Calculated properties

According to HSE, boron on the silicon site complexed with hydrogen at an interstitial site (B(Si)–H(i)) in 4H-silicon carbide [P63mc, No. 186] (4H polytype, charge -1, spin 1/2, on the hexagonal site of Si, about C3v symmetry, nucleus: C with 1 H at 1.09 Å and 3 Si at 1.85 Å, 2.8 Å from the atom with the most spin) has an A(¹³C) principal value (smallest in magnitude) of 26.1 MHz, an intermediate-magnitude principal value of the ¹³C hyperfine tensor of 26.1 MHz, a largest-magnitude principal component of the carbon-13 HFC tensor of 36.1 MHz and a core-polarization correction to the ¹³C Fermi-contact hyperfine coupling of -3.12 MHz.
According to HSE, C on O's site next to C on O's site in α-quartz SiO2 [P3221] (charge +1, spin 1/2, about C1 symmetry, nucleus: C with 1 C at 1.30 Å and 2 Si at 1.82 to 1.88 Å, part of the defect, 1.3 Å from the atom with the most spin) (remark: this charge is never the stable one) has an A(¹³C) principal value (smallest in magnitude) of 32.9 MHz, an intermediate-magnitude principal value of the ¹³C hyperfine tensor of -38.5 MHz, a largest-magnitude principal component of the carbon-13 HFC tensor of -43.2 MHz and a core-polarization correction to the ¹³C Fermi-contact hyperfine coupling of -23.3 MHz.